Calculated properties

TPSS run on K₂Sb₂STe₂Se in P1, #1 (remark: doubtful: it includes the strain energy of another functional's geometry) finished: formation energy = -0.63 eV atom⁻¹
DFT-r2SCAN run on La₆Sb₃SeS₂ in C2/m, #12 finished: formation energy = -1.90 eV atom⁻¹
DFT-HSE06 run on Heusler Ag₂LaIn finished: formation energy = -0.43 eV atom⁻¹
rSCAN run on RbIBr2 in P63/mmc (remark: doubtful: it includes the strain energy of another functional's geometry) finished: formation energy = -1.17 eV atom⁻¹